DFT results

[DFT-PBEsol] ordered Hf0.25Zr0.25Ti0.5Si2 (Pmm2, #25), Lu-for-Zr substitution, sublattice concentration 1/4: DOS within ~0.4 eV of EF = 0.250 states/eV per atom
[DFT-r2SCAN] AgCu4Zn8 (C2/m), neutral H interstitial, 26-atom cell: DOS within ~0.4 eV of EF = 0.172 states/eV per atom
[DFT-HSE06] Bi1 In3 Mg12 (P4/mmm, #123), Zn-for-Mg substitution (site 1 of 5), sublattice concentration 1/24 (remark: doubtful): DOS within ~0.4 eV of EF = 0.329 states/eV per atom
[DFT-r2SCAN] Al4 Ga2 N5 P1 (P3m1, #156), neutral native N interstitial, 36-atom host supercell: DOS within ~0.4 eV of EF = 0.076 states/eV per atom
[DFT-PBEsol] ordered Sn0.5Ge0.4375Si0.0625 (P3m1, #156), neutral native Sn interstitial, 48-atom host supercell: DOS within ~0.4 eV of EF = 0.198 states/eV per atom
[rev-vdW-DF2] Cl1 H1 Sc1 (R-3m, #166), Bi-for-Sc substitution, sublattice concentration 1/8: DOS within ~0.4 eV of EF = 0.192 states/eV per atom
[DFT-r2SCAN] Al2 O9 Sr3 Ta1 (P-3m1, #164), Ba-for-Sr substitution (site 2 of 2), sublattice concentration 1/9: DOS within ~0.4 eV of EF = 0.358 states/eV per atom
[DFT-r2SCAN] α-MoB2 (P6/mmm), Se substituting for B, 6.25% Se: DOS within ~0.4 eV of EF = 0.276 states/eV per atom